Mg₃Nb₆O₁₁ [#164], Ga_Mg center (4-fold site), 1 of 6 replaced; PBEsol; substitution energy 2.84 eV
MgHgZn2S4 [R3m], (11-20) surface, 3.9 Å film; HSEsol; electron affinity 3.31 eV